Computed values

r²SCAN-D4//ωB97X-D3(BJ) predicts that gaseous CH2SiH3 (name: silylmethyl radical) (remark: this method's mean absolute error is over its lab check's limit) has an adiabatic electron affinity (AEA) of 0.86 eV.
r²SCAN+rVV10 predicts that the reaction O-H* + Mo(NtBu)2(NMe2)2 → O-Mo(NtBu)(NHtBu)(NMe2)2* (addition across a double bond) on SiO2(101) surface (α-cristobalite) bearing 4.9 OH/nm² as single silanols (periodic surface cell, 1.63 nm²) has a ΔZPE‡ (transition state minus adsorbed state) of -0.12 eV, a ΔE_ZPE of the TS with respect to the separated reactants of -0.12 eV, a change in the pre-reaction adsorption energy on including ZPE of 0.00 eV and a ΔZPE of reaction (separated reactants → product) of 0.04 eV.
PBE0-D3(BJ)/SMD//B3LYP-D4 predicts that the HF-facilitated reaction of water with Si(SiH3)F2-SiH3 (a silicon cluster model) that breaks the Si–Si bond in aqueous solution (associative attack at 1 molar etchant, with 3 more water molecules included explicitly) (remark: this method missed its lab check; the change with temperature is unreliable) has a lg(k/s⁻¹) per bond from Eyring theory at 80 °C and c(etchant) = 1 mol/L of -2.8.
r²SCAN+rVV10 predicts that Sn-substituted Pca2₁ Hf0.5Zr0.5O2, 6.25% of cation sites ((001) film, equibiaxial strain +2%, one SQS realization, cell contents Hf15Zr15Sn2O64) (remark: not checked against measurements) has a mean static dielectric constant at fixed strain of 25.0, an out-of-plane static dielectric constant at fixed strain of 26.5, an average high-frequency dielectric constant ε∞ of 4.86, a clamped static relative permittivity along a (long axis) of 20.2, a b-axis static k value at fixed strain of 28.3 and a low-frequency dielectric constant along [001], the polar axis, at constant strain of 26.5.
r²SCAN gives an O atom (bonded to 4 In; 2.73 Å from the defect) at an O vacancy (charge 0; the missing O was bonded to 3 In; nearest metals In at 1.4 Å, In at 2.1 Å, In at 2.4 Å, In at 3.3 Å and In at 3.3 Å) in amorphous In-Zn oxide (In:Zn = 2:1) (remark: not checked against measurements; a learned potential made the glass; with the core hole its sign may differ) an initial-state ΔBE(O 1s) vs. the O mean in the defect-free film of -0.17 eV and an initial-state O 1s core-level binding energy shift relative to the same atom in the defect-free structure of 0.11 eV.
TASK gives an O vacancy near the interface of amorphous Al2O3 on bixbyite In2O3(001) (2.4 Å into the bixbyite In2O3 from interface 1) (remark: one site in one model; shallow levels aren't counted) a lowest-energy charge state when the Fermi level lies at the valence band edge of bixbyite In2O3 of 2 e and a charge state of lowest formation energy with EF at the CBM of In2O3 in the bixbyite structure of 0.00 e.
r²SCAN+rVV10 gives wurtzite AlN alloyed with Ca and Hf at 8.33% and 8.33% of the cation sites, respectively ((0001) film, equibiaxial strain -2%, one SQS realization, cell contents Al40Ca4Hf4N48) (remark: not checked against measurements) a κ⊥ (static, perpendicular to c, fixed strain) of 8.50 and a low-frequency dielectric constant for E ∥ c, clamped cell of 10.45.
r²SCAN on r²SCAN+rVV10 geometries gives an O vacancy at the 180° domain wall on (100) in tetragonal PbTiO3 (epitaxially strained to SrTiO3 (a and b fixed), charge state q = +2, defect at fractional coordinates (0.5, 0.5, 0) of the non-polar parent cell, one defect per 65 Å² of wall) (remark: not checked against measurements; the defect partly reverses its neighbours; uncorrected for its images' field, which can attract the wall) a defect binding energy at the domain wall, where positive values favour binding of 0.252 eV and an absolute energy difference between the two domains of 0.002 eV.